First-principles data

formula; symmetry; case; functional; result
Mg5Pd4In4; No. 87; -; HISS; density of states within about 0.4 eV of the Fermi energy 0.225 states/eV per atom
PdAg3; No. 59; neutral vacant silver site (Vac_Ag) (site 1 of 2), periodic cell with 32 atoms; r²SCAN; density of states within about 0.4 eV of the Fermi energy 0.254 states/eV per atom
W7MoN8; P2; neutral W vacancy (site 3 of 4), 32-atom cell; HSE03; density of states within about 0.4 eV of the Fermi energy 0.382 states/eV per atom
MnAuCuAl; F-43m; neutral Au-on-Mn antisite, 32-atom cell; PBEsol; "density of states within about 0.4 eV of the Fermi energy 0.367 states/eV per atom; spin polarisation near the Fermi level -19.03 %; total magnetic moment per cell 25.6 μB; highest spin magnetic moment among all atomic sites 3.519 μB"
B2 nickel monoaluminide; -; copper atom occupying an aluminum lattice site (Cu_Al), sublattice concentration 1/16; LDA; density of states within about 0.4 eV of the Fermi energy 0.445 states/eV per atom
CoPdNi2Si4; No. 6; -; HSE06; density of states within about 0.4 eV of the Fermi energy 0.176 states/eV per atom
HfPt4Se10; P-3m1; neutral Se vacancy (site 3 of 5), 45-atom cell; HSE06+D3(BJ); density of states within about 0.4 eV of the Fermi energy 0.162 states/eV per atom
YZrMo4; No. 216; neutral yttrium antisite on the zirconium site (Y_Zr), periodic cell with 24 atoms; HSE06; density of states within about 0.4 eV of the Fermi energy 0.785 states/eV per atom